DFT results

| Compound | Symmetry | System | Theory | Remark | Result |
|---|---|---|---|---|---|
| a-HfO2/a-SiO2 stack | - | O atom (bonded to 1 Si at 1.61 Å and 2 Hf at 2.16 to 2.22 Å; 3.9 Å from the defect's centre; 1.0 Å into the amorphous HfO2 from the interface) at an O vacancy with added H (charge -1; 1.5 Å into the amorphous HfO2 from the interface) in a stack | HSE06 ΔSCF | atoms' shifts narrowly missed their lab check; one small model of the interface | O 1s binding energy shift with respect to the same atom without the defect -0.21 eV |
| B-ditantalum pentoxide | - | N_i defect | r2SCAN with HSE06 band edges | a lower state may be missing; an unsure finite-size correction; the host's gap is unsure | charge-state transition level (+5/+3) referenced to the VBM 1.34 eV; charge-state transition level (+5/+3) under the CBM 3.40 eV |
| Ru2Al3 | I4/mmm | Ta migration by the vacancy mechanism, on Al's site, paired with a vacancy of Al | RPBE on r2SCAN geometries | the same calculation in r2SCAN missed its lab check; a lower, disordered structure isn't counted | activation energy for diffusion with a frozen-in vacancy concentration 1.28 eV |
| As on Ga's site near the interface of Al2O3 on cation-terminated In0.5Ga0.5As(001) | - | 0.6 Å into the In0.5Ga0.5As from interface 1, the upper cation-terminated (001) face of In0.5Ga0.5As against Al2O3, at a site bonded to 2 As + 2 O | HSE | one site in one model; one charge is only metastable; this method missed its lab check | trap energy ET − Ev in In0.5Ga0.5As band-edge reference, vertical transition -2 → -1 1.33 eV; ionic relaxation energy in charge state -1 after a vertical transition from charge state -2 0.28 eV; mass-weighted atomic displacement on charge capture or emission, ΔQ (-1/-2) 4.7 amu^½ Å |
| amorphous ternary oxide containing indium and zinc in a mole ratio of 5 to 1 | - | O atom (bonded to 4 In at 2.13 to 2.31 Å), undefected host, quenched structure no. 5 | HSE06 on r2SCAN geometries | such values missed their lab check; a learned potential made the glass | ¹⁷O quadrupole coupling constant (C_Q) 3.72 MHz |
| bare CoSi2(111), ending in a Si-Co-Si trilayer | - | ordered monolayer of the amine C4H11N (R-NH2 → RNH2*, R = butyl), coverage 4.1 molecules nm⁻², 2 per surface cell | rev-vdW-DF2 | this kind of calculation missed its lab check; not every molecule is bonded to the surface | molecular layer thickness, taken as the vertical distance from the uncoated surface's top atom to the layer's top atom, H not counted 6.6 angstrom |
| reaction MoCp(CO)2(NO)* → Mo(CO)2(NO)* + (Cp)* on Mo(321) precovered with 10.8 NH per nm² | - | periodic surface cell of 1.67 square nanometres | RPBE//rev-vdW-DF2 | the surface itself rearranges; an adsorbed state may be short-lived; it may split as it lands; the barrier may be far too high, as the path may not begin at the reactant's lowest pose; only an estimate, as no saddle converged | energy barrier for the surface reaction from the adsorbed initial state 2.99 eV |
| nitrided SiO2 film on a 4H-SiC(11-20) substrate | - | Si atom (bonded to 4 O at 1.60 to 1.64 Å; 5.2 Å from the defect's centre; 3.5 Å into the amorphous SiO2 from the interface) at interstitial H (charge +1; at the interface) in a stack | PBEsol ΔSCF on HSE06 geometries | atoms' shifts narrowly missed their lab check; one small model of the interface; the frozen core made Si's shifts 12% too large in test molecules | Si 2p binding energy shift with respect to the same atom without the defect 0.32 eV; Si 2p initial-state shift referenced to the same atom without the defect 0.32 eV; final-state contribution to the Si 2p core-level shift relative to the same atom without the defect 0.00 eV |
| 3C-carborundum | - | (B_Si + B_Si) complex, 3C polytype, charge -1, Cs symmetry, atom: the defect's B with the longer distance to its nearest C, with 4 C as neighbours | r²SCAN | - | Einstein frequency along the stiffest axis (all other atoms fixed) 686 cm-1; second-highest vibrational wavenumber from the single-atom partial Hessian (all other atoms frozen) 618 cm-1; Einstein wavenumber along the softest principal axis (all other atoms fixed) 538 cm-1 |
| Ir(111) (clean) | - | band of the wag of CH2 bonded to C and Ir (mixed with the rock of CH3 bonded to C; one mode per cell) at the reacting site after the step ZnEt2 → ZnEt* + Et*, slab model with a cell area of 1.0 nm² | r2SCAN+rVV10 | noisy force constants; the product may have lower forms | portion of the band attributable to the stated motion 61 % |
| Mg substituting for Ni at the (011) twin boundary in MnP-type NiSi | - | substituting on the most open Ni site, one solute atom per 0.66 nm² | r²SCAN | not checked against measurements | solute segregation energy, referenced to a substitutional site in bulk NiSi (negative values favour segregation) -0.84 eV |
| AlCu3 | Pmmn | free-standing (100) slab, 0.42 nm thick,, with a the shorter of a and b, 2 atomic layers, 300 K, current flowing along [001] | RPBE on rescaled r2SCAN geometries | not checked against measurements | ballistic conductance per unit width at E − EF = -0.2 eV 4.41 G₀/nm; ballistic conductance per unit width at E − EF = -0.1 eV 4.90 G₀/nm; ballistic conductance per unit width at E − EF = +0.1 eV 6.72 G₀/nm; ballistic conductance per unit width at E − EF = +0.2 eV 6.56 G₀/nm |